{"formula": "Al₂VBr₈", "sg": "C2/c", "xc": "r2SCAN+U+rVV10", "Curie-Weiss temperature θCW [K]": -3.2}
{"formula": "Sr₂Pt₃AuGa₄", "sg": "P4̄m2", "xc": "DFT-r2SCAN", "bare Drude plasma energy [eV]": 4.71, "lowest principal unscreened plasma frequency [eV]": 3.34, "first (lowest) plasmon energy [eV]": 12.24, "plasmonic FOM (−Re ε/Im ε) at 633 nm": 0.65, "total solar absorptance of an opaque surface [%]": 31, "T_lum (film thickness 10 nm) [%]": 30}
{"formula": "TiMnIr₂", "sg": "Fm3̄m", "xc": "DFT-r2SCAN", "wavelength at the reflectance minimum [nm]": 740, "reflectance at the local minimum of the reflection spectrum [%]": 50}
{"formula": "Pu2TcPt3Si4", "sg": "P-4m2", "xc": "DFT-r2SCAN", "calculated band gap [eV]": 0.0}
{"formula": "FrMgCoF₆", "sg": "Imma", "xc": "r2SCAN+U", "formation energy from the elements [eV atom⁻¹]": -3.0}
{"formula": "C₂₈H₂₈Br₂N₂O₁₂", "sg": "P1̄", "xc": "r2SCAN+rVV10", "average volume per atom [Å³/atom]": 10}
{"formula": "chromium selenide bromide", "sg": "Pmmn", "xc": "r2SCAN+rVV10", "hole effective mass along b [m_e]": 0.079, "hole effective mass along a [m_e]": 3.2, "hole effective mass along c [m_e]": 4.8}
{"formula": "Sc₃CuC₄", "sg": "Immm", "xc": "DFT-r2SCAN", "K0 [GPa]": 163}
{"formula": "RbCeRuH6", "sg": "F-43m", "xc": "r2SCAN shifted to the HSE06 gap", "direct optical absorption onset E_onset at 10 μm⁻¹ [eV]": 3.38, "direct absorption coefficient at 589 nm [per μm]": 0.00, "η_max of an ideal 0.5 μm thick solar cell (direct transitions only) [%]": 0.8}
{"formula": "Bi₄SnS₇", "sg": "P2₁/m", "xc": "r2SCAN+rVV10", "m*_DOS,h [m_e]": 0.65, "VB effective density of states at 300 K [cm⁻³]": 1.3e+19, "splitting of the top two valence bands [eV]": 0.33}
{"formula": "CdSbO2I", "sg": "P21/m", "xc": "DFT-r2SCAN", "minimum Sb–O interatomic distance [Å]": 2.01, "minimum Cd–O interatomic distance [Å]": 2.28, "minimum Cd–I interatomic distance [Å]": 3.02}
{"formula": "C₂O₂Cl₄", "sg": "P2₁/c", "xc": "r2SCAN+rVV10 shifted to the HSE06 gap", "direct optical absorption onset E_onset at 1 μm⁻¹ [eV]": 6.36, "calculated E_onset − Eg [eV]": 0.03, "direct optical absorption onset E_onset at 10 μm⁻¹ [eV]": 6.66, "direct absorption coefficient at 589 nm [per μm]": 0.00, "η_max of an ideal 0.5 μm thick solar cell (direct transitions only) [%]": 0.0}
{"formula": "ZrCo₂Al₅", "sg": "I4/mmm", "xc": "DFT-r2SCAN", "site-resolved magnetic moment (Co) [μ_B]": 0.28}
{"formula": "Ba₅Sn₃", "sg": "I4/mcm", "xc": "DFT-r2SCAN", "shortest Sn–Sn bond length [Å]": 2.93, "minimum Ba–Sn interatomic distance [Å]": 3.58}
{"formula": "TaP₂O₇", "sg": "P2₁", "xc": "DFT-r2SCAN", "n-type DOS effective mass [m_e]": 2.2, "Nc at 300 K [cm⁻³]": 8.1e+19, "gap to the next-higher conduction band in the same spin channel [eV]": 0.03, "separation between the spin-up and spin-down conduction band minima [eV]": 0.43, "hole mass [m_e]": 8.6, "m*_DOS,h [m_e]": 4.5}
{"formula": "Ni₆GaSn", "sg": "P6̄m2", "xc": "DFT-r2SCAN", "average Bader volume of Ni [Å3]": 11.4, "average Bader volume of Ga [Å3]": 11.8, "average Bader volume of Sn [Å3]": 14.5}
{"formula": "CaSc₅Zn₆", "sg": "Immm", "xc": "DFT-r2SCAN", "average Bader volume of Ca [Å3]": 13.6, "average Bader volume of Sc [Å3]": 12.7, "average Bader volume of Zn [Å3]": 25.6}
{"formula": "TlCuHgS₂", "sg": "P2/c", "xc": "r2SCAN+rVV10", "effective mass mn* for electrons 15° away from [101̄] [m_e]": 0.11, "effective mass of electrons along the crystallographic b axis [m_e]": 0.50, "effective mass mn* for electrons 11° away from [101] [m_e]": 1.0}
{"formula": "KBaRhH6", "sg": "F-43m", "xc": "DFT-r2SCAN", "n-type DOS effective mass [m_e]": 1.6, "Nc at 300 K [cm⁻³]": 5.1e+19, "energy separation to the next conduction band [eV]": 2.07, "hole mass [m_e]": 29, "m*_DOS,h [m_e]": 37, "VB effective density of states at 300 K [cm⁻³]": 5.7e+21}
{"formula": "C₁₀H₁₂Br₁₀S₈", "sg": "P1̄", "xc": "DFT-HSE06", "calculated direct band gap [eV]": 2.11, "calculated fundamental gap including spin–orbit effects [eV]": 2.05}
{"formula": "BaRhIr₂Ga₄", "sg": "R3̄m", "xc": "DFT-r2SCAN", "ρλ along the worst axis [×10⁻¹⁶ Ω m²]": 48.5}
{"formula": "indium orthotantalate", "sg": "Cmmm", "xc": "DFT-r2SCAN", "average net Bader charge per In atom [e]": 2.04, "average net Bader charge per Ta atom [e]": 3.05, "average net Bader charge per O atom [e]": -1.27}
{"formula": "Sr3Ga2NbO9", "sg": "P-3m1", "xc": "DFT-r2SCAN", "K0 [GPa]": 171}
{"formula": "ScIr6Ga5", "sg": "Immm", "xc": "DFT-r2SCAN", "bare Drude plasma energy [eV]": 3.38, "lowest principal unscreened plasma frequency [eV]": 3.06, "first (lowest) plasmon energy [eV]": 19.82, "total solar absorptance of an opaque surface [%]": 50, "T_lum (film thickness 10 nm) [%]": 28, "bandwidth of hyperbolic dispersion [eV]": 0.00}